DFT results

C14H8Br2F2O2 (P21/c)
functional: r²SCAN+rVV10
avg. Bader charge (C): 0.23 e
avg. Bader charge (H): 0.09 e
avg. Bader charge (O): -1.19 e
avg. Bader charge (Br): -0.10 e
avg. Bader charge (F): -0.68 e

AgIn5Ga (C2/c)
functional: r2SCAN
4d-projected electron count per Ag site in the occupied bands: 9.7
band center ε_4d − E_F of occupied Ag states: -5.46 eV
5s-projected electron count per In site in the occupied bands: 1.3
band center ε_5s − E_F of occupied In states: -4.83 eV
5p-projected electron count per In site in the occupied bands: 1.8
band center ε_5p − E_F of occupied In states: -3.55 eV

In5Cl4F3 (C2/m)
functional: r²SCAN with spin–orbit coupling
valence-band spin splitting Δ_v: 0.00 meV
valence-band spin-splitting strength α_v: 0.00 eV Å
conduction-band spin splitting Δ_c: 0.00 meV
conduction band spin splitting parameter α_c: 0.00 eV Å

LuTiO3Br (C2/m)
functional: r2SCAN
average Bader volume of Lu: 12.7 Å3
average Bader volume of Ti: 7.0 Å3
average Bader volume of O: 13.6 Å3
average Bader volume of Br: 30.7 Å3

Na2SnIr2S6 (C2/m)
functional: r²SCAN with spin–orbit coupling
valence-band spin splitting Δ_v: 0.00 meV
valence-band spin-splitting strength α_v: 0.00 eV Å
conduction-band spin splitting Δ_c: 0.00 meV
conduction band spin splitting parameter α_c: 0.00 eV Å

RaHAt (P4/nmm)
functional: r²SCAN+rVV10
1s-projected electron count per H site in the occupied bands: 1.7
centroid of the occupied H 1s PDOS (E_VBM = 0): -1.20 eV
6p-projected electron count per At site in the occupied bands: 5.7
centroid of the occupied At 6p PDOS (E_VBM = 0): -1.72 eV

CeTh5S6 (C2/m)
functional: HSE06
theoretical electronic band gap: 0.0 eV

C6H16FeN2O6P2 (P-1)
functional: r²SCAN+rVV10
CBM effective mass: 43.00 m_e